Q: What does r2SCAN meta-GGA give for an In atom (bonded to 6 O; 2.81 Å from the defect) at interstitial H (charge -1; as a hydroxyl; nearest metals In at 2.5 Å, In at 2.6 Å, In at 2.7 Å, In at 2.8 Å and In at 2.9 Å) in amorphous-phase In$_{2}$O$_{3}$ (remark: not checked against measurements; a learned potential made the glass; it may ionize in a larger cell; metals trap two of the electrons, and in HSE06 such forms are almost never as stable as charge +1; includes a lasting rearrangement of the glass; without the cell's charged background, about 0.2 eV higher per unit of positive charge; with the core hole its sign may differ)?
A: The initial-state indium 1s core-electron binding energy minus its mean value in the film without defects is -0.26 eV and the In 1s binding energy shift in the initial-state approximation, relative to the same atom without the defect is -0.07 eV.

Q: What does HSE06 on r²SCAN geometries give for a Ga atom (bonded to 5 O at 1.88 to 2.03 Å) in amorphous Ga-Zn mixed oxide with a molar Ga-to-Zn ratio of 2:1 (pristine structure from quench run 3) (remark: such values missed their lab check; a learned potential made the glass; the sign means little, as η is near 1)?
A: The C_Q(⁷¹Ga) is -14.0 MHz.

Q: What does ωB97X-D3(BJ) give for gaseous Sc(SiCl3)Br2?
A: The total dipole moment is 1.27 D.

Q: What does ωB97M-V//ωB97X-D3(BJ) give for the reactant complex of the gas-phase abstraction Co(acac)2 + NH2 → Co(CH3C(O)CHC(CH2)O)(acac) + NH3 (quintet; acac: acetylacetonate) (remark: not checked against measurements)?
A: The H − H(separated reactants) at 298 K is -51.0 kJ/mol.

Task: estimate the r²SCAN with a full core hole result for an O atom (neighbours Ga at 1.80 Å (which has 4 O), Zn at 2.02 Å (5 O), In at 2.05 Å (5 O)) in amorphous mixed oxide of indium, gallium and zinc in the atomic proportions 4:2:3 (defect-free quenched configuration #5, spectral broadening 1 eV, measured ZnO peak used as the energy calibration standard) (remark: such values missed their lab check; a learned potential made the glass).
Answer: rising-edge energy at 0.25 Mb in the O K-edge absorption spectrum 531.34 eV, O K-edge XAS centroid (528–548 eV) 538.99 eV, energy of the 1st of 4 peaks in the oxygen K-edge X-ray absorption spectrum 533.9 eV, O K-edge photoabsorption peak location (no. 2 of 4) 536.2 eV, oxygen K-edge NEXAFS peak position (3rd peak out of 4) 538.0 eV and O K-edge XANES peak energy (peak 4 of 4) 540.7 eV

Task: estimate the HSE06 hybrid DFT result for a complex of gallium incorporated on the aluminum sublattice and copper in an interstitial position in α-Al$_{2}$O$_{3}$ (space group R-3c) (charge +2, spin 1/2, about C1 symmetry, nucleus: Ga with 6 O at 1.86 to 2.17 Å, part of the defect, 3.76 Å from the atom with the most spin) (remark: the isotropic part lacks core polarization).
Answer: Fermi contact term for ⁶⁹Ga 5.21 MHz and Ga-69 dipolar hyperfine constant A$_{dip}$ (A∥ = A$_{iso}$ + 2A_dip) 1.28 MHz

Task: estimate the HSE06 hybrid DFT result for vanadium incorporated on the zirconium sublattice in monoclinic ZrO$_{2}$ (total magnetic moment 2 μB for q = -1 and 3 μB for q = -2) (remark: the host also self-traps holes; such values missed their lab check).
Answer: emission FWHM at 0 K for hole capture in charge state -2 0.53 eV

Q: What does HSE06 hybrid DFT give for a complex of nitrogen incorporated on the oxygen sublattice and an yttrium monovacancy in cubic Y$_{2}$O$_{3}$ (charge -3, spin 1/2, on the Y site with 6 O at a mean 2.28 Å, about C1 symmetry, nucleus: O with 4 Y at 2.22 to 2.38 Å, 2.89 Å from the atom with the most spin)?
A: The ¹⁷O principal hyperfine coupling constant (smallest in magnitude) is -2.10 MHz, the principal component of A(¹⁷O) with the second-largest magnitude is -2.18 MHz, the ¹⁷O principal hyperfine coupling constant (largest in magnitude) is -12.0 MHz and the core contribution to the ¹⁷O Fermi contact term is 2.49 MHz.

Task: estimate the r²SCAN+rVV10 result for a bilayer of GaSe-type GaInTe2 (Te-In-Ga-Te from the bottom) on GaSe-type GaInTe2 (Te-Ga-In-Te from the bottom) midway between AbbA BaaB and AbbA CbbC stacking (sites lettered from the bottom, anions in capitals) (remark: not checked against measurements).
Answer: relative stacking energy (reference: AbbA BaaB) 20.27 meV per unit cell and interlayer distance between facing atomic planes 3.584 Å

Q: What does r²SCAN+rVV10 give for polar orthorhombic (Pca21) Hf0.5Zr0.5O2 with Ba on 3.12% of the cation sites and compensating vacancies on 1.56% of the O sites ((111) film at -1% biaxial strain, one quasi-random Zr16Hf15BaO63 cell, uniform polarization reversal with oxygen crossing the cation planes, through Pbcm)?
A: The volume per cation at the transition state is 32.90 Å3 and the computed energy gap (at the transition state) is 4.12 eV.

Q: What does r²SCAN+rVV10 on rescaled r²SCAN geometries give for C trapped at a vacancy of Ni in NiSi2 (space group Fm-3m) (C next to 4 Si, including the vacancy's formation, C taken from CH4 with release of H2, removed Ni referred to the pure element) (remark: not checked against measurements)?
A: The heat of solution without zero-point correction is 5.62 eV and the impurity solution energy after r2SCAN zero-point correction is 5.07 eV.

Task: estimate the r²SCAN+rVV10 result for a 5-atom W cluster on graphene (lowest form found, unreacted with the surface) (remark: this method missed its lab check).
Answer: binding energy per atom relative to isolated adatoms (positive = bound) 3.75 eV, reaction energy for cluster(N) → cluster(N−1) + isolated adatom, all adsorbed 5.10 eV, formation energy per metal atom (reference: bulk metal) 4.01 eV, E$_{b}$ = (E$_{slab}$ + n E$_{atom}$ − E$_{cluster}$/slab)/n 4.34 eV and energy to split into supported clusters of 3 and 2 atoms 6.71 eV

Task: estimate the HSE06 hybrid DFT result for an oxygen vacancy (V_O) in the vicinity of the β-Ga$_{2}$O$_{3}$(010)/amorphous SiO$_{2}$ interface (interface 1, depth 3.1 Å into a-SiO$_{2}$, 2 silicon neighbors) (remark: one site in one model; a metastable level; a nearby site is lower; a lower state of another sort isn't counted; this method missed its lab check; includes rebonding).
Answer: total mass-weighted displacement, +2/+1 12.8 amu^½ Å

Q: What does DFT (PBEsol) give for Ir solute substituting for Au at the 60° dislocation with Burgers vector 1/2⟨110⟩ in Au (space group Fm-3m) (b = 1/2⟨110⟩, ξ ∥ ⟨110⟩, (111) glide plane, defect repeated periodically every 8.7 Å along the line) (remark: the same calculation in r2SCAN missed its lab check in other metals)?
A: The segregation energy to the dislocation, sign chosen so that positive means attraction is 0.04 eV.

Q: What does HSE06 hybrid DFT give for a complex of chlorine incorporated on the carbon sublattice and hydrogen in an interstitial position in 4H-SiC (C(k) site, total magnetization 0 μ_B (q = +2) and 1 μ_B (q = +1)) (remark: other motions may carry the capture; the carrier moves to other atoms on the way, and a lower barrier may exist; such barriers missed their lab check, and real ones can be far lower)?
A: The Marcus barrier for electron capture in charge state +2 is 0.06 eV.

Task: estimate the r²SCAN on r²SCAN+rVV10 geometries result for a surface O atom (bonded to O and 3 Ti; 1.8 Å below the adsorbate-free surface's top heavy atom) beside reacted F2 (split into 2 × F (on Ti)) on hydroxylated anatase TiO$_{2}$(001) surface (4.7 terminal OH/nm²) (surface coverage 0.78 nm⁻²) (remark: the real surface's full reconstruction is left out; other products may be lower).
Answer: Bader charge on O in the ground state -0.62 e

Task: estimate the ωB97M-V with measured sublimation enthalpies result for the reaction Rh(C2H4)2Cp(g) + 1/2 CH3OH(g) → Rh(s) + CpH(g) + 2 C2H4(g) + 1/2 HCHO(g) (remark: this method missed its lab check).
Answer: ΔH$_{rxn}$(298 K) 0.23 eV

Task: estimate the PBEsol on HSE06 geometries result for a complex of germanium incorporated on the silicon sublattice and silicon on the nitrogen site in β-Si$_{3}$N$_{4}$ (space group P6$_{3}$/m) (charge +2, spin 1/2, on the N site with 3 Si at a mean 1.74 Å, about Cs symmetry, nucleus: N with 3 Si at 1.73 to 1.74 Å, 3.32 Å from the atom with the most spin, mean of 2 alike).
Answer: isotropic part of the nitrogen-14 hyperfine tensor 11.5 MHz, ¹⁴N anisotropic hyperfine constant b (A∥ = a + 2b) 1.62 MHz, C$_{Q}$(¹⁴N) -2.17 MHz and Voronoi atomic spin population ρ 0.035 electrons

Task: estimate the LAK on r²SCAN geometries result for a Zn atom (bonded to 4 O; 3.52 Å from the defect) at an O vacancy (charge 0; the missing O was bonded to 4 Zn; nearest metals Zn at 1.3 Å, Zn at 1.7 Å, Zn at 1.8 Å, Zn at 2.9 Å and Zn at 3.5 Å) in amorphous Ga-Zn oxide (Ga:Zn = 1:5) (remark: such values missed their lab check; a learned potential made the glass; the sign means little, as η is near 1).
Answer: ⁶⁷Zn quadrupole coupling constant (C_Q) -12.4 MHz

Task: estimate the optB86b-vdW on r²SCAN geometries result for tantalum in an interstitial position in HfC (space group Fm-3m) (remark: not checked against measurements).
Answer: E$_{sol}$(Ta) vs. bulk Ta 9.81 eV

Task: estimate the HSE06 on r²SCAN geometries result for an In atom (bonded to 5 O; 3.71 Å from the defect) at an O vacancy holding one H (charge -1; as H on metal; the missing O was bonded to 2 In and 2 Zn; nearest metals Zn at 2.1 Å, Zn at 2.2 Å, In at 2.5 Å, In at 2.5 Å and In at 3.2 Å) in amorphous In-Zn mixed oxide with a molar In-to-Zn ratio of 2:1 (remark: such values missed their lab check, which had only other elements; a learned potential made the glass; the structure isn't a minimum in HSE06; it may ionize in a larger cell; metals trap two of the electrons, and in HSE06 such forms are almost never as stable as charge +1; includes a lasting rearrangement of the glass).
Answer: ¹¹⁵In quadrupolar coupling constant C_Q 156 MHz

Q: What does transition-state theory on HSE06-D3(BJ)//r²SCAN+rVV10 give for the ligand transfer F* + HI → I* + HF, which hands I to a top Al atom (originally bonded to 4 F and 2 O) on amorphous form of AlOF (periodic surface cell, 1.39 nm² in area) (remark: r2SCAN+rVV10 missed its lab check on barriers; a higher saddle may lie on the way; a lower path may exist; one site of one small amorphous model; the barrier may be largely the molecule's release from another site; the starting site has a lower form)?
A: The log10 r (r in s⁻¹ per free site) from the gas phase at 1 Torr, 150 °C is -2.2, the log10 r (r in s⁻¹ per free site) from the gas phase at 1 Torr, 250 °C is -1.4, the log10 r (r in s⁻¹ per free site) from the gas phase at 1 Torr, 350 °C is -0.9, the log10(k/s⁻¹) from the adsorbed state at 150 °C is -0.5, the log10(k/s⁻¹) from the adsorbed state at 250 °C is 2.0 and the log10(k/s⁻¹) from the adsorbed state at 350 °C is 3.6.

Task: estimate the G0W0@ωB97X-D3(BJ)//ωB97X-D3(BJ) result for gaseous HfCpMe3 (name: (cyclopentadienyl)trimethylhafnium) (remark: not checked against measurements).
Answer: ionization energy of occupied level 13, counted from the highest, degenerate levels grouped 27.3 eV

Q: What does RPBE//r²SCAN+rVV10 give for the etch step (*Ge)2(*GeH)Ge(SH) + H2O(g) → (*Ge)2(*GeH)Ge(OH) + H2S(g) (H2O replacing SH) on SH/H-terminated Ge(100)-(2×1), one SH and one H per dimer, with the SH groups all on one side of the row (initial geometry of the site Ge: Ge–S 2.26 Å, Ge–Ge 2.45, 2.46 and 2.50 Å, 1.28 nm² in-plane cell) (remark: r2SCAN+rVV10 missed its lab check on barriers)?
A: The activation barrier relative to the adsorbed state is 1.36 eV, the transition state energy with respect to the separated reactants is 1.30 eV and the activation energy of the reverse reaction, measured from the adsorbed products is 0.67 eV.